Simulation summary

| formula | symmetry | theory | remark | result |
|---|---|---|---|---|
| TaTiN2 | P321, no. 150 | DFT-PBEsol | without LO-TO splitting | maximum zone-center phonon frequency (no LO-TO splitting) 738 cm^-1 |
| BaCuZn2 | R-3m | DFT-HSE06 | - | computed band-gap energy 0.00 eV |